Computed values

reaction InH2(PH3)⁺(g) → InH(PH3)(g) + H⁺(g) / ωB97M-V//ωB97X-D3(BJ) (remark: not checked against measurements) / dissociation energy at 0 K: 9.23 eV
hydrolytic Si–N scission mediated by aqueous H3PO4 in a SiF3-NH2 cluster representing silicon nitride, plus 3 explicit H2O, etchant conc. 1 M, proceeding associatively / r2SCAN-D4/SMD//B3LYP-D4 (remark: this method missed its lab check) / Gibbs energy of the reactant complex relative to the separated reactants (25 °C): 26.6 kJ/mol / Gibbs energy of the first intermediate relative to the separated reactants (adduct, 25 °C): 12.2 kJ/mol / Gibbs energy of the second intermediate relative to the separated reactants (adduct, 25 °C): -43.4 kJ/mol / Gibbs energy of the third transition state relative to the separated reactants (Si-N breaks, 25 °C): -0.7 kJ/mol / Gibbs energy of the product complex relative to the separated reactants (25 °C): -72.1 kJ/mol
IrTaSi (Pnma, no. 62), geometry optimized at the r²SCAN level, axis convention b < a < c / LAK + Boltzmann transport with a constant mean free path (remark: the same calculation in r2SCAN missed its lab check) / apparent carrier density from the size of the mean Hall coefficient at 295 K: 1.89 ×10²² cm⁻³ / Hall mobility at 295 K per nm of mean free path: 0.693 cm²/(V s)
gallium mononitride, O-for-N substitution (ON), charge +1, atom: Ga with 3 N at 1.92 Å and 1 O at 2.03 Å, 2.0 Å from the defect / r2SCAN ΔSCF (remark: such values missed their lab check, which had only other elements) / core-level Ga 2p binding-energy shift (relative to the perfect crystal): 0.91 eV / initial-state part of the Ga 2p shift (relative to the perfect crystal): 0.84 eV / final-state (screening) part of the Ga 2p shift (relative to the perfect crystal): 0.07 eV
gaseous SbH2Cl⁻, doublet, anion of: chlorodihydridoantimony / ωB97X-D3(BJ) / Sb-H distance (center to ligand): 1.705 Å / Sb-Cl distance: 2.927 Å / Cl-Sb-H angle: 86 degrees / H-Sb-H angle: 92 degrees
am-InGaZnO4, O atom (of a hydroxyl; neighbours Ga at 1.96 Å (which has 5 O), Zn at 2.12 Å (4 O), In at 2.40 Å (5 O); H at 0.996 Å; 1.0 Å from the defect) at interstitial H (charge +1; as a hydroxyl; nearest metals Ga at 2.5 Å, Zn at 2.6 Å, Zn at 2.7 Å, In at 2.7 Å and Zn at 3.1 Å) / DFT-r2SCAN (remark: not checked against measurements; a learned potential made the glass; without the cell's charged background, about 0.2 eV higher per unit of positive charge; with the core hole its sign may differ) / initial-state O 1s binding-energy shift (relative to its element's mean in the defect-free film): 0.95 eV / initial-state O 1s binding-energy shift (relative to the same atom without the defect): 1.52 eV
Ru(acac)2(CO)2 adsorbed on Ru(0001) precovered with 7.5 H per nm², 1.59 nm² cell, acac: acetylacetonate / rev-vdW-DF2 / shortest bond from adsorbate Ru to surface Ru: 2.97 Å / shortest bond from adsorbate C to surface Ru: 1.93 Å / shortest bond from adsorbate O to surface Ru: 2.06 Å / longest C-C bond length within the adsorbate: 1.52 Å / longest Ru-O bond length within the adsorbate: 2.15 Å / longest C-O bond length within the adsorbate: 1.41 Å
glassy phosphosilicate network of composition Si32P4O74 with 0.125 P atoms per Si, reaction P-O + NH3 → P-NH2 + H-O of one molecule with one P-O bond, one representative bond, r = 1.57 Å, attacked atom P (neighbors O ×4), leaving atom O (neighbors P ×1, Si ×1, bond angle 134°) / rev-vdW-DF2 on r2SCAN+rVV10 geometries (remark: not checked against measurements; the glass is a bond-switching model) / energy of the molecule beside the bond before it reacts (relative to the free gas and the empty glass): -0.38 eV
NiI2 adsorbed on the Al/Ni termination of NiAl(110) / detailed balance with unit sticking on r2SCAN+rVV10//rev-vdW-DF2 (remark: the same calculation in rev-vdW-DF2 missed its lab check on binding energies) / log10 of the desorption rate constant in s⁻¹ (200 °C): -18.1 / log10 of the desorption rate constant in s⁻¹ (300 °C): -11.9 / log10 of the desorption rate constant in s⁻¹ (400 °C): -7.6
anatase titanium(IV) oxide (I4_1/amd, no. 141), interstitial Ru (Ru_i) / DD-RSH-CAM (remark: a lower state may be missing; a further charge may be stable; this method missed its lab check) / highest stable charge: 6 e / lowest stable charge: 0.00 e
Si–N bond cleavage by aqueous H2PO4⁻ in the silicon nitride cluster model Si(OH)3-N(SiH3)2, plus 3 explicit H2O, etchant conc. 1 M, proceeding associatively / r2SCAN-D4/SMD//B3LYP-D4 (remark: this method missed its lab check; ωB97M-V's Si-N barriers are far below those from measured etch rates) / Gibbs energy barrier at 25 °C (largest rise from the reactants or any minimum reached first): 56.9 kJ/mol / log10 of the Eyring rate per bond in s⁻¹ (25 °C, 1 mol/L of etchant): 2.8
thermal atomic layer deposition of Rh on Rh(211) using CpRh(CO)2 and H2O, doses: 10 Pa for 2 s then 100 Pa for 10 s, with 5 s purges / a mean-field microkinetic model on r2SCAN+rVV10//rev-vdW-DF2 (worse than guessing on published processes) (remark: this model missed its lab check; every site acts as a step edge in the model; the precursor already loosens a ligand as it lands; the model has no sink for the precursor's carbon, so any that stays limits growth; the slab's lower magnetic state isn't used; no growth of Rh, with solid C favoured; that may be false, as this functional puts deposition too far uphill) / net Rh growth per cycle (100 °C): 0.00 atoms/nm² / net Rh growth per cycle (200 °C): 0.00 atoms/nm²
gallium(III) antimonide, Te-for-Sb substitution (TeSb), q = +1, defect density 1×10²⁰ cm⁻³, without phonon-carrier scattering / PBEsol (partly with r2SCAN force constants) + T-matrix and Boltzmann transport (remark: the same calculation in r2SCAN missed its lab check on dopants that give free carriers; the host's gap nearly or wholly closes in this functional) / lattice thermal conductivity at 300 K (with only the defect's mass change): 29.9 W/(m K)
bare W(110), bis(ethylbenzene)molybdenum adsorbed on a full inhibitor layer of bis(dimethylamino)dimethylsilane (bound by SiMe2(NMe2)2 → SiC4H12N* + C2H6N*; 1.3 per nm²), less one molecule per cell,, 1.48 nm² cell / transition-state theory on rev-vdW-DF2//r2SCAN+rVV10 (remark: not checked against measurements; a structure isn't fully relaxed; crowded by its periodic images; with estimated vibrations) / Arrhenius activation energy of molecular desorption (250 °C): 2.65 eV / log10 of the rate constant of molecular desorption in s⁻¹ (150 °C): -11.7 / log10 of the rate constant of molecular desorption in s⁻¹ (250 °C): -5.7 / log10 of the rate constant of molecular desorption in s⁻¹ (350 °C): -1.6
TiN(111) with θ(O) = 1 at the next N sites and θ(H) = 1/3 on top of the O, butanal adsorbed, 0.93 nm² supercell, gas pressure 10 Pa / transition-state theory on optB88-vdW//r2SCAN+rVV10 (remark: not checked against measurements) / log10 of the equilibrium fractional coverage by the intact molecule, ignoring reactions (250 °C): -5.8
Si at the Cu(111)/TiN(111) coincidence interface with Ti-terminated TiN, Γ = 1/0.66 atoms/nm², 4:3 interface supercell, twisted by 30°, TiN lattice strained -2.4% and -2.4% / DFT-PBEsol (remark: not checked against measurements; an idealized interface, with no sites tried inside the TiN) / segregation energy from a substitutional site in bulk Cu (negative if bound) (most stable site): -0.55 eV
the aqueous cleavage of the Ti-O bond of Ti(OH)3-OTi(OH)3 (a cluster model of TiO2) by HF, 3 further explicit waters, etchant at 1 mol/L, a path on which the metal first binds the new group / ωB97M-V/SMD//B3LYP-D4 (remark: this method missed its lab check; includes the metal's uptake of water; the metal may hold too few waters; forms with a further bridge, which can be much lower, were left out) / electronic energy of the reactant complex relative to the separated reactants: -54.6 kJ/mol / electronic energy of the first transition state relative to the separated reactants (Ti-F forms and H transfer): -48.9 kJ/mol / electronic energy of the first intermediate relative to the separated reactants (with the bond whole and a new group other than water on the metal): -105.3 kJ/mol / electronic energy of the second transition state relative to the separated reactants (3 H transfers): -56.6 kJ/mol / electronic energy of the second intermediate relative to the separated reactants (with the bond whole and a new group other than water on the metal): -83.4 kJ/mol / electronic energy of the third transition state relative to the separated reactants (Ti-O breaks): -62.5 kJ/mol
h-TiAl2, (001)-oriented top face, current direction [100], single-crystalline, specularity p = 0, a axis shorter than b / r2SCAN + a Boltzmann size-effect model (remark: not checked against measurements; its bulk resistivity comes from a calculation that missed its lab check) / square-wire resistivity at 295 K (5 nm wide): 40.6 μΩ cm / square-wire resistivity at 295 K (10 nm wide): 26.0 μΩ cm / square-wire resistivity at 295 K (20 nm wide): 18.6 μΩ cm
unmodified Cu2O (111) surface, ordered monolayer of the thiol C6H5F9S (R-SH → RS* + H*, R = 1H,1H,2H,2H-perfluorohexyl, H* on a surface anion) / r2SCAN+rVV10 on rev-vdW-DF2 geometries (remark: not checked against measurements; a non-stoichiometric surface may be more stable; a small difference, which magnifies errors; at one density or more, includes a rearrangement of the surface) / reaction energy per added molecule (on going from 1.61 to 2.15 per nm², negative if favourable): -2.6 eV / reaction energy per added molecule (on going from 2.15 to 3.23 per nm², negative if favourable): -1.9 eV
PCl3 on α-cristobalite SiO2(101) with 2.4 trimethylsiloxy and 2.4 OH groups per nm², non-dissociative adsorption, θ = 0.61 nm⁻² / r2SCAN+rVV10 (remark: distant slab atoms move, so it may depend on the cell's size; one of several forms of this termination) / deformation energy of the surface: 0.04 eV / deformation energy of the adsorbate: 0.00 eV / interaction energy of the deformed adsorbate and surface: -0.44 eV / nonlocal dispersion term of the adsorption energy: -0.35 eV / zero-point energy change on adsorption: 0.02 eV / highest harmonic wavenumber of the adsorbate: 499 cm-1
non-crystalline In–Ga–Zn oxide with [In]:[Ga]:[Zn] = 2:1:1, O atom (neighbours In at 2.08 Å (which has 5 O), In at 2.11 Å (6 O), In at 2.14 Å (5 O)), pristine, quenched model 1, 1 eV broadening, energies calibrated against the measured ZnO peak / r2SCAN with half a core hole (remark: such values missed their lab check; a learned potential made the glass) / onset of the O K-edge absorption (where the cross-section reaches 0.25 Mb): 531.52 eV / centroid of the O K-edge absorption (over 528 to 548 eV): 538.55 eV / peak energy of the O K-edge absorption (1st of 2 peaks): 533.6 eV / peak energy of the O K-edge absorption (2nd of 2 peaks): 540.1 eV
non-crystalline In–Ga–Zn oxide with [In]:[Ga]:[Zn] = 1:3:2, O atom (bonded to 1 Ga and 2 Zn; 2.93 Å from the defect) at an O vacancy (charge 0; the missing O was bonded to 2 Ga and 1 Zn; nearest metals Ga at 1.6 Å, Ga at 1.7 Å, Zn at 1.8 Å, Ga at 3.7 Å and Zn at 3.9 Å) / LAK on r2SCAN geometries (remark: such values missed their lab check; a learned potential made the glass; the sign means little, as η is near 1) / quadrupole coupling C_Q of ¹⁷O: 3.86 MHz
the aqueous equilibrium [Ni(H2O)6]²⁺ + N2H4 ⇌ [Ni(N2H4)(H2O)5]²⁺ + H2O, ligand, in any protonation state: hydrazine / LC-ωPBE-D3(BJ)/SMD//B3LYP-D4 with no outer waters (remark: the same calculation in ωB97M-V/SMD missed its lab check; the method's mean absolute error on like measurements is 8.8 log units) / log10 of the binding constant at 25 °C: 7.1
non-crystalline In–Ga–Zn oxide with [In]:[Ga]:[Zn] = 5:1:6, Ga atom (bonded to 4 O at 1.81 to 1.87 Å), defect-free, melt-quenched sample 1 / HSE06 on r2SCAN geometries (remark: such values missed their lab check; a learned potential made the glass; the sign means little, as η is near 1) / quadrupole coupling C_Q of ⁷¹Ga: -13.1 MHz
A15 Nb3Si (Pm-3n, no. 223), r2SCAN-relaxed structure / LAK + Boltzmann transport with a constant mean free path (remark: the same calculation in r2SCAN missed its lab check; the lattice has imaginary phonons at 295 K in one or more functionals) / apparent carrier density from the size of the mean Hall coefficient at 295 K: 3.88 ×10²² cm⁻³ / Hall mobility at 295 K per nm of mean free path: 1.72 cm²/(V s)
planar fault in RhAl (CsCl prototype, starting configuration 1/2[1 -1 1](1 1 0) APB, resulting shift ≈ [0.7 -0.7 0.5]) / LAK + Landauer transport (remark: the same calculation in r2SCAN missed its lab check on pure metals' clean boundaries; it slid to another displacement vector as it relaxed) / specific resistance: 3.68 fΩ m² / mean electron reflection probability: 59.4 % / Landauer conductance per area: 0.1615 ×10¹⁵ S/m²
Mo(110) with half a monolayer of O adsorbed at three-fold hollows in a (2×1) pattern, surface Mo atom (bonded to H, O and 10 Mo, and to C of the adsorbate; 1.2 Å below the adsorbate-free surface's top heavy atom) beside reacted InMe3 (split into CH3In (on Mo) and 2 × CH3 (on Mo)), areal coverage of 0.89 per square nanometer / r2SCAN+rVV10 (remark: other products may be lower) / bond length Mo-H: 2.09 Å / bond length Mo-O: 2.10 Å / shortest bond length Mo-Mo: 2.63 Å / longest bond length Mo-Mo: 3.20 Å / bond length Mo-C (to the adsorbate): 2.50 Å
the aqueous oxidation of the Si-Si bond of Si(SiH3)(CH3)(OH)-SiH3 (a cluster model of silicon with carbon) by peracetic acid, 3 further explicit waters, etchant at 1 mol/L, multistep oxidation / ωB97M-V/C-PCM//B3LYP-D4 (remark: this method missed its lab check; the change with temperature is unreliable) / log10 of the Eyring rate per bond in s⁻¹ (80 °C, 1 mol/L of etchant): -4.2
O-site F dopant in amorphous InGaZnO (In/Ga/Zn = 2/1/2), O site originally coordinated by Zn (2.01 Å) and three In (2.08, 2.19 and 2.24 Å) / DFT-HSE06 (remark: a learned potential made the glass; not checked against measurements; one site in one model) / reaction energy of filling the O vacancy (negative if favourable) (from ½F2, charge 0 when empty and +1 when filled, Fermi level at the conduction band minimum): -4.03 eV / reaction energy of filling the O vacancy (negative if favourable) (from ½F2, charge +2 when empty and +1 when filled, Fermi level at the conduction band minimum): -5.34 eV
InAg2Mg (Fm-3m, no. 225) / r2SCAN + Boltzmann transport with electron-phonon scattering (remark: this method missed its lab check; the lattice has imaginary phonons at 295 K in one or more functionals) / phonon-limited resistivity at 295 K: 6.04 μΩ cm / electron mean free path at 295 K, as ρλ over the phonon-limited resistivity: 20.0 nm
bare RuAl(110), surface Al atom (bonded to 6 Ru and 4 Al, and to C of the adsorbate; level with the adsorbate-free surface's top heavy atom) beside intact adsorbed CH2, coverage 1.00 per nm² / PBEsol ΔSCF on r2SCAN+rVV10 geometries (remark: its lab check passed, but had no case like this) / core-level Al 2p3/2 binding-energy shift (relative to the substrate's own line): 0.58 eV
borophosphosilicate glass with three B and two P to 14 Si (modelled as Si28B6P4O75), one Ar atom, at one cell's bottleneck, in a ring of 5 Si, 3 B, 2 P and 10 O atoms, centred 1.95 Å from the nearest atom of the undisturbed glass, closest contact Ar to B 2.56 Å / transition-state theory on r2SCAN+rVV10 (remark: not checked against measurements; the glass is a bond-switching model; uncertain by an order of magnitude or more; a real film may be far more permeable) / log10 of the permeability in mol/(m s Pa) (that cell's, dilute gas, 25 °C): -33.7 / log10 of the permeability in mol/(m s Pa) (that cell's, dilute gas, 200 °C): -26.3 / log10 of the permeability in mol/(m s Pa) (that cell's, dilute gas, 400 °C): -22.6 / log10 of the permeability in mol/(m s Pa) (that cell's, dilute gas, 900 °C): -18.8